Calculated properties

Calculations on Cmc21 Ge2ON2(110) on P3221 SiO2(10-10) with r2SCAN+rVV10 yield a d_min (film–substrate) of 1.75 Å.

Calculations on Fm-3m Ca(110) on F-43m SiGe(110) with r2SCAN+rVV10 yield a d_min (film–substrate) of 2.88 Å and an interface dipole potential of -1.76 eV.

Calculations on R-3c Ti2O3(11-20) on Fm-3m CaO(100) with r2SCAN+rVV10 yield a d_min (film–substrate) of 1.93 Å and an interface dipole potential of 2.46 eV.

With r2SCAN+rVV10, we obtain for cubic TiN (100) on top of tetragonal SnO₂ (110) a d_min (film–substrate) of 1.95 Å and an interface dipole potential of -2.77 eV.

Calculations on trigonal HfTe₂ (0001) on top of cubic AlAs (111)A, coincidence cell 2 with r2SCAN+rVV10 yield a d_min (film–substrate) of 2.83 Å and an interface dipole potential of 0.118 eV.

With r2SCAN+rVV10, we obtain for hexagonal NbAu₂ (11-20) on top of B3 BeTe (110) a d_min (film–substrate) of 2.33 Å and an interface dipole potential of 0.725 eV.

With r2SCAN+rVV10, we obtain for body-centered cubic Mo (110) on top of cubic LaAlO₃ (110) a d_min (film–substrate) of 2.15 Å and an interface dipole potential of 1.26 eV.

Calculations on face-centered cubic Ag (100) on top of orthorhombic AlGaN₂ (010) [wurtzite (10-10)], coincidence cell 2 with r2SCAN+rVV10 yield a d_min (film–substrate) of 2.25 Å and an interface dipole potential of -0.479 eV.

Calculations on hexagonal NbAu₂ (11-20) on top of tetragonal Ba₂ZrO₄ (001) with r2SCAN+rVV10 yield a d_min (film–substrate) of 1.91 Å and an interface dipole potential of 4.10 eV.

Calculations on B2 PrCd (110) on top of hexagonal AlN (11-20) with r2SCAN+rVV10 yield a d_min (film–substrate) of 2.45 Å and an interface dipole potential of -0.351 eV.

With r2SCAN+rVV10, we obtain for cubic LaZn (111) on top of cubic C (111), coincidence cell 3 a d_min (film–substrate) of 2.02 Å.

With r2SCAN+rVV10, we obtain for cubic BaZrO₃ (100) on top of spinel ZnCr₂O₄ (100) a d_min (film–substrate) of 1.88 Å and an interface dipole potential of -0.186 eV.

Calculations on tetragonal MgF₂ (110) on top of cubic SiC₂N₄ (110) with r2SCAN+rVV10 yield a d_min (film–substrate) of 2.19 Å.

Calculations on P63/mmc Tm(0001) on 4H SiC(0001)A with r2SCAN+rVV10 yield a d_min (film–substrate) of 2.28 Å and an interface dipole potential of -0.282 eV.

Calculations on trigonal Sc₂C (01-11) on top of cubic ZnS (110) with r2SCAN+rVV10 yield a d_min (film–substrate) of 2.04 Å and an interface dipole potential of -0.927 eV.

Calculations on P63/mcm Y5Si3(10-10) on Fm-3m SrS(100) with r2SCAN+rVV10 yield a d_min (film–substrate) of 2.77 Å and an interface dipole potential of 0.477 eV.

With r2SCAN+rVV10, we obtain for rhombohedral SrSn₂As₂ (0001) on top of trigonal MgI₂ (0001) a d_min (film–substrate) of 4.14 Å and an interface dipole potential of 0.352 eV.

With r2SCAN+rVV10, we obtain for cubic IrP₃ (100) on top of cubic Cu₃NbSe₄ (100) a d_min (film–substrate) of 2.37 Å.

Calculations on Fm-3m NbC(100) on F-43m BeTe(100), fit 2 with r2SCAN+rVV10 yield a d_min (film–substrate) of 1.76 Å and an interface dipole potential of -1.15 eV.

With r2SCAN+rVV10, we obtain for Fm-3m Co(100) on Fm-3m BaTe(100) a d_min (film–substrate) of 2.90 Å and an interface dipole potential of 1.68 eV.

Calculations on P63/mmc Ru(0001) on C2/c CaGa4O7(100) with r2SCAN+rVV10 yield a d_min (film–substrate) of 2.04 Å and an interface dipole potential of -0.430 eV.

Calculations on hexagonal Be (0001) on top of cubic CaS (100) with r2SCAN+rVV10 yield a d_min (film–substrate) of 2.14 Å and an interface dipole potential of 1.54 eV.

Calculations on ε-GaSe (0001) on top of SiO₂ (101) (P4₁2₁2) with r2SCAN+rVV10 yield a d_min (film–substrate) of 2.50 Å and an interface dipole potential of -2.61 eV.

With r2SCAN+rVV10, we obtain for hexagonal BeO (10-10) on top of SiC (100) (F-43m), coincidence cell 2 a d_min (film–substrate) of 1.69 Å.

With r2SCAN+rVV10, we obtain for hexagonal Ru (10-10) on top of tetragonal Cs₂HgO₂ (001) a d_min (film–substrate) of 2.03 Å and an interface dipole potential of 3.27 eV.

Calculations on rutile-type RuO₂ (100) on top of monoclinic BaBiO₃ (111) with r2SCAN+rVV10 yield a d_min (film–substrate) of 1.90 Å and an interface dipole potential of 1.00 eV.

Calculations on inverse perovskite Ti₃InN (100) on top of cubic SrS (100) with r2SCAN+rVV10 yield a d_min (film–substrate) of 2.70 Å and an interface dipole potential of 2.08 eV.

With r2SCAN+rVV10, we obtain for fluorite-type DyH₂ (111) on top of cubic SrF₂ (111), coincidence cell 2 a d_min (film–substrate) of 2.26 Å and an interface dipole potential of 1.22 eV.

Calculations on cubic C (111) on top of trigonal CaMg₂As₂ (0001) with r2SCAN+rVV10 yield a d_min (film–substrate) of 2.05 Å.

Calculations on cubic Sc₃InN (100) on top of cubic KCl (100) with r2SCAN+rVV10 yield a d_min (film–substrate) of 2.79 Å and an interface dipole potential of 2.29 eV.

Calculations on P42/nmc ZrO2(101) on P3121 BiPO4(10-10) with r2SCAN+rVV10 yield a d_min (film–substrate) of 2.04 Å.

Calculations on rhombohedral Pt₃Te₄ (0001) on top of cubic C (111), coincidence cell 2 with r2SCAN+rVV10 yield a d_min (film–substrate) of 2.32 Å.